| crystal | case | theory | remark | result |
|---|---|---|---|---|
| amorphous InGaZnO4 quenched at 3 K/ps | O atom (neighbours Ga at 1.79 Å (which has 3 O), Ga at 1.88 Å (5 O), In at 2.26 Å (6 O); 3.21 Å from the defect) at an O vacancy (charge +1; the missing O was bonded to 2 Ga and 2 Zn; nearest metals Ga at 1.8 Å, Zn at 2.0 Å, Zn at 2.3 Å, Ga at 2.4 Å and Ga at 3.6 Å) | HSE06 on r²SCAN geometries | not checked against measurements; a learned potential made the glass; this form is never the stable one in HSE06 | isotropic ¹⁷O hyperfine coupling -49.5 MHz; principal ¹⁷O hyperfine value (smallest in size) -39.4 MHz; principal ¹⁷O hyperfine value (middle in size) -40.0 MHz; principal ¹⁷O hyperfine value (largest in size) -69.0 MHz |
| isolated neutral Lu–Au atom pair | collision treated classically, repulsive wall only, lowest state found, as a function of relative translational energy | scalar-relativistic ωB97M-V | not checked against measurements | momentum-transfer cross section (at 100 eV) 5.37 Å²; momentum-transfer cross section (at 300 eV) 3.58 Å²; momentum-transfer cross section (at 1000 eV) 2.16 Å²; momentum-transfer cross section (at 3000 eV) 1.28 Å² |